[PBEsol] Mg2Sc2Ti (space group I4/mmm): elastic stiffness constant C33 = 80.11 GPa, elastic stiffness constant C44 = 59.32 GPa, isotropic Poisson ratio (VRH) = 0.244, v_L (polycrystal) = 5.939 km s⁻¹, S-wave velocity of the polycrystalline material = 3.455 km s⁻¹, θ_D^el = 410.9 K
[r2SCAN+D3(BJ)] V3SeS (space group Cmcm): cell volume per atom = 15.4 Å³ per atom
[PBEsol] PtInGa (space group P4/nmm): wavenumber of the lowest-lying optical phonon at the Brillouin zone centre (negative if imaginary) = 73.40 cm⁻¹
[r2SCAN] Pd2BiTe3 (space group P-3m1): enthalpy of formation = -0.32 eV atom⁻¹
[EAM (force field)] Ti7Mo6 (space group R-3m), +0.75% biaxial strain in the (0001) plane: cell volume per atom = 18.0 Å³ per atom
[HSE06] BaAg2SiSe2Te2 (space group Fmm2), +1% axial strain in the [001] direction: calculated minimum vertical band gap = 1.499 eV, energy relative to the unstrained structure = 0.184 meV/atom, axial stress under uniaxial loading (tensile positive) = 0.224 GPa
[r2SCAN+rVV10] TiWSe4 (space group P2/m): mass per unit volume = 7.167 g/cm3, mean nearest-neighbour (NN) spacing = 2.541 Å, lattice parameter along the a axis = 5.929 Å, b = 3.429 Å, c = 6.241 Å, interaxial angle β in the conventional cell = 90.04 deg
[LDA] NbMnNi2 (space group I4/mmm), parallel spin alignment: net magnetization = 0.49 μB/atom
[r2SCAN+rVV10] HfZrSiO6 (space group P3m1), same cell size and shape as HfZrTiO6: effective mass of electrons = 1.58 m0
[LDA] C3H20N4Se10 (space group Fmm2) (remark: doubtful: it includes the strain energy of another functional's geometry): enthalpy of formation = -0.18 eV atom⁻¹
[MACE-MPA-0+D3(BJ) (machine-learned potential)] C3H3BrN2O3 (space group P21/m), +0.5% biaxial strain in the (100) plane: cell volume per atom = 13.3 Å³ per atom
[HISS] Mn2Pt3Au3 (space group Pmmm): calculated energy gap = 0.00 eV